At the LDA + Kubo-Greenwood on PBEsol geometries level, vacancies created by randomly removing Mo atoms in Al5Mo (R-3c) (6.2 per 100 lattice sites, or 38% of the Mo sites, atoms at rest, averaged over directions) (remark: not checked against measurements) shows a residual resistivity ρ_0 of 142 μΩ·cm and a residual electrical resistivity normalized by defect concentration of 23 μΩ cm per % of sites.
At the r²SCAN + Kubo-Greenwood on PBEsol geometries level, a random distribution of interstitial hydrogen in WSi2 (tungsten silicide) (I4/mmm) (5.8 per 100 lattice sites, atoms at rest, averaged over directions) (remark: not checked against measurements; over 15% unsure, as the sampled cells differ; the extrapolation to zero broadening is over 20% unsure; the host has few or slow carriers, so it may be off severalfold; functionals differ widely on it) shows a residual resistivity ρ_0 of 14.7 μΩ·cm and a residual electrical resistivity normalized by defect concentration of 2.5 μΩ cm per % of sites.
According to LDA + Kubo-Greenwood on PBEsol geometries, random substitution of rhodium by silicon in RhSi (rhodium monosilicide) (P213) (6.2 per 100 lattice sites, or 12% of the Rh sites, atoms at rest, averaged over directions) (remark: not checked against measurements; may be somewhat high, as the method gives the perfect crystal a resistivity too; the host has few or slow carriers, so it may be off severalfold; the lattice partly rebuilt itself on relaxing; a cell changed shape, which a film might not allow; not fully relaxed) has a residual resistivity ρ_0 of 280 μΩ·cm and a residual electrical resistivity normalized by defect concentration of 45 μΩ cm per % of sites.
At the r²SCAN + Kubo-Greenwood on PBEsol geometries level, random substitution of aluminum by copper in RhAl (rhodium aluminide) (Pm-3m) (2.8 per 100 lattice sites, or 6% of the Al sites, atoms at rest, averaged over directions) (remark: not checked against measurements; the extrapolation to zero broadening is over 20% unsure) shows a residual resistivity ρ_0 of 13.7 μΩ·cm and a residual electrical resistivity normalized by defect concentration of 4.8 μΩ cm per % of sites.
According to r²SCAN + Kubo-Greenwood on PBEsol geometries, site-exchange disorder in VSi2 (vanadium disilicide) (P6222) (long-range order parameter 0.76, where 1 is ordered and 0 random, atoms at rest, averaged over directions) (remark: not checked against measurements; the host has few or slow carriers, so it may be off severalfold) has a residual resistivity ρ_0 of 212 μΩ·cm.
At the r²SCAN + Kubo-Greenwood on PBEsol geometries level, random substitution of carbon by chlorine in TiC (titanium(IV) carbide) (Fm-3m) (2.9 per 100 lattice sites, or 6% of the C sites, atoms at rest, averaged over directions) (remark: not checked against measurements; the extrapolation to zero broadening is over 20% unsure) shows a residual resistivity ρ_0 of 58.2 μΩ·cm and a residual electrical resistivity normalized by defect concentration of 20 μΩ cm per % of sites.
At the PBEsol + Kubo-Greenwood level, a-Ta36Si24N40 (melt-quenched, atoms at rest) (remark: the same calculation in r2SCAN missed its lab check on glasses; the true value may be far higher, owing to localization; such Si-rich glasses come out far too low; a learned potential made the glass) shows a residual resistivity of 312 μΩ·cm.
At the LDA + Kubo-Greenwood on PBEsol geometries level, a-Ti72Si18N10 (melt-quenched, atoms at rest) (remark: the same calculation in r2SCAN missed its lab check on glasses; a learned potential made the glass) shows a residual resistivity of 182 μΩ·cm.
At the PBEsol + Kubo-Greenwood level, amorphous Ir20Al80 (melt-quenched, atoms at rest) (remark: the same calculation in r2SCAN missed its lab check on glasses; a learned potential made the glass) shows a residual resistivity of 164 μΩ·cm.
At the r²SCAN + Kubo-Greenwood on PBEsol geometries level, site-exchange disorder in Al3Nb (niobium trialuminide) (I4/mmm) (D022 structure, long-range order parameter 0.50, where 1 is ordered and 0 random, atoms at rest, averaged over directions) (remark: not checked against measurements; unreliable and perhaps mostly an artifact, as the method gives even the perfect crystal a sizable resistivity; the host has few or slow carriers, so it may be off severalfold; a cell changed shape, which a film might not allow) shows a residual resistivity ρ_0 of 167 μΩ·cm.
According to r²SCAN + Kubo-Greenwood on PBEsol geometries, a random distribution of interstitial nitrogen in CuAl2 (copper dialuminide) (I4/mcm) (11.9 per 100 lattice sites, atoms at rest, averaged over directions) (remark: not checked against measurements; a cell changed shape, which a film might not allow) has a residual resistivity ρ_0 of 79.6 μΩ·cm and a residual electrical resistivity normalized by defect concentration of 6.7 μΩ cm per % of sites.
At the PBEsol + Kubo-Greenwood level, random substitution of silicon by carbon in CoSi2 (cobalt disilicide) (Fm-3m) (2.9 per 100 lattice sites, or 4% of the Si sites, atoms at rest, averaged over directions) (remark: not checked against measurements; many defects may have changed form on relaxing) shows a residual resistivity ρ_0 of 77.7 μΩ·cm and a residual electrical resistivity normalized by defect concentration of 27 μΩ cm per % of sites.
At the LDA + Kubo-Greenwood on PBEsol geometries level, randomly placed Zr atoms on Si sites in ZrSi2 (Cmcm) (2.9 per 100 lattice sites, or 4% of the Si sites, atoms at rest, averaged over directions) (remark: not checked against measurements; many defects may have changed form on relaxing) shows a residual resistivity ρ_0 of 145 μΩ·cm and a residual electrical resistivity normalized by defect concentration of 49 μΩ cm per % of sites.
According to LDA + Kubo-Greenwood on PBEsol geometries, site-exchange disorder in Ru2Si (Pnma) (long-range order parameter 0.74, where 1 is ordered and 0 random, atoms at rest, averaged over directions) (remark: not checked against measurements) has a residual resistivity ρ_0 of 173 μΩ·cm.
According to r²SCAN + Kubo-Greenwood on PBEsol geometries, amorphous ZrSi (melt-quenched, atoms at rest) (remark: this method missed its lab check on glasses; a learned potential made the glass) has a residual resistivity of 203 μΩ·cm.
At the PBEsol + Kubo-Greenwood level, vacancies created by randomly removing N atoms in TaN (tantalum(III) nitride) (P-6m2) (5.9 per 100 lattice sites, or 12% of the N sites, atoms at rest, averaged over directions) (remark: not checked against measurements; over 15% unsure, as the sampled cells differ; unreliable and perhaps mostly an artifact, as the method gives even the perfect crystal a sizable resistivity; the host has few or slow carriers, so it may be off severalfold) shows a residual resistivity ρ_0 of 670 μΩ·cm and a residual electrical resistivity normalized by defect concentration of 110 μΩ cm per % of sites.
According to LDA + Kubo-Greenwood on PBEsol geometries, amorphous Al3Hf (melt-quenched, atoms at rest) (remark: the same calculation in r2SCAN missed its lab check on glasses; a learned potential made the glass) has a residual resistivity of 135 μΩ·cm.
According to LDA + Kubo-Greenwood on PBEsol geometries, random substitution of iridium by silicon in Ir (iridium) (Fm-3m) (5.8 per 100 lattice sites, atoms at rest, averaged over directions) (remark: not checked against measurements) has a residual resistivity ρ_0 of 25.1 μΩ·cm and a residual electrical resistivity normalized by defect concentration of 4.4 μΩ cm per % of sites.
According to PBEsol + Kubo-Greenwood, random substitution of aluminum by scandium in Al3Sc (scandium trialuminide) (Pm-3m) (2.9 per 100 lattice sites, or 4% of the Al sites, atoms at rest, averaged over directions) (remark: not checked against measurements) has a residual resistivity ρ_0 of 40.1 μΩ·cm and a residual electrical resistivity normalized by defect concentration of 14 μΩ cm per % of sites.
According to LDA + Kubo-Greenwood on PBEsol geometries, random substitution of carbon by chlorine in WC (tungsten monocarbide) (P-6m2) (11.8 per 100 lattice sites, or 24% of the C sites, atoms at rest, averaged over directions) (remark: not checked against measurements) has a residual resistivity ρ_0 of 112 μΩ·cm and a residual electrical resistivity normalized by defect concentration of 9.5 μΩ cm per % of sites.
According to LDA + Kubo-Greenwood on PBEsol geometries, randomly placed Si vacancies in Pt2Si (I4/mmm) (6.1 per 100 lattice sites, or 18% of the Si sites, atoms at rest, averaged over directions) (remark: not checked against measurements; spin-orbit coupling, which is left out, would probably raise it; even the perfect host changes shape in PBEsol, so it may not keep this structure) has a residual resistivity ρ_0 of 18.3 μΩ·cm and a residual electrical resistivity normalized by defect concentration of 3.0 μΩ cm per % of sites.
According to r²SCAN + Kubo-Greenwood on PBEsol geometries, a-Mo80C20 (melt-quenched, atoms at rest) (remark: this method missed its lab check on glasses; a learned potential made the glass) has a residual resistivity of 122 μΩ·cm.
According to PBEsol + Kubo-Greenwood, randomly placed Si vacancies in V3Si (Pm-3n) (6.2 per 100 lattice sites, or 25% of the Si sites, atoms at rest, averaged over directions) (remark: not checked against measurements; may be somewhat high, as the method gives the perfect crystal a resistivity too; many defects may have changed form on relaxing) has a residual resistivity ρ_0 of 98.3 μΩ·cm and a residual electrical resistivity normalized by defect concentration of 16 μΩ cm per % of sites.
According to PBEsol + Kubo-Greenwood, a-Ir80P20 (melt-quenched, atoms at rest) (remark: the same calculation in r2SCAN missed its lab check on glasses; a learned potential made the glass) has a residual resistivity of 136 μΩ·cm.
According to r²SCAN + Kubo-Greenwood on PBEsol geometries, randomly placed O atoms on N sites in HfN (Fm-3m) (12.0 per 100 lattice sites, or 24% of the N sites, atoms at rest, averaged over directions) (remark: not checked against measurements) has a residual resistivity ρ_0 of 25.5 μΩ·cm and a residual electrical resistivity normalized by defect concentration of 2.1 μΩ cm per % of sites.
At the PBEsol + Kubo-Greenwood level, site-exchange disorder in Al2Y (Fd-3m) (long-range order parameter 0.01, where 1 is ordered and 0 random, atoms at rest, averaged over directions) (remark: not checked against measurements; the lattice partly rebuilt itself on relaxing; a cell changed shape, which a film might not allow) shows a residual resistivity ρ_0 of 151 μΩ·cm.
According to LDA + Kubo-Greenwood on PBEsol geometries, a random distribution of interstitial hydrogen in Ru (elemental ruthenium) (P63/mmc) (6.2 per 100 lattice sites, atoms at rest, averaged over directions) (remark: not checked against measurements) has a residual resistivity ρ_0 of 1.9 μΩ·cm and a residual electrical resistivity normalized by defect concentration of 0.30 μΩ cm per % of sites.
At the r²SCAN + Kubo-Greenwood on PBEsol geometries level, site-exchange disorder in Mo3Al (Pm-3n) (long-range order parameter 0.89, where 1 is ordered and 0 random, atoms at rest, averaged over directions) (remark: not checked against measurements) shows a residual resistivity ρ_0 of 102 μΩ·cm.
According to LDA + Kubo-Greenwood on PBEsol geometries, a-ZrN (melt-quenched, atoms at rest) (remark: the same calculation in r2SCAN missed its lab check on glasses; the true value may be far higher, owing to localization; a learned potential made the glass) has a residual resistivity of 311 μΩ·cm.
At the PBEsol + Kubo-Greenwood level, random substitution of titanium by aluminum in TiAl (titanium monoaluminide) (P4/mmm) (2.9 per 100 lattice sites, or 6% of the Ti sites, atoms at rest, averaged over directions) (remark: not checked against measurements) shows a residual resistivity ρ_0 of 41.8 μΩ·cm and a residual electrical resistivity normalized by defect concentration of 14 μΩ cm per % of sites.
At the r²SCAN + Kubo-Greenwood on PBEsol geometries level, randomly placed interstitial O atoms in Rh (Fm-3m) (12.0 per 100 lattice sites, atoms at rest, averaged over directions) (remark: not checked against measurements) shows a residual resistivity ρ_0 of 44.7 μΩ·cm and a residual electrical resistivity normalized by defect concentration of 3.7 μΩ cm per % of sites.
At the r²SCAN + Kubo-Greenwood on PBEsol geometries level, random substitution of carbon by sulfur in TaC (tantalum(IV) carbide) (Fm-3m) (2.9 per 100 lattice sites, or 6% of the C sites, atoms at rest, averaged over directions) (remark: not checked against measurements) shows a residual resistivity ρ_0 of 30.9 μΩ·cm and a residual electrical resistivity normalized by defect concentration of 11 μΩ cm per % of sites.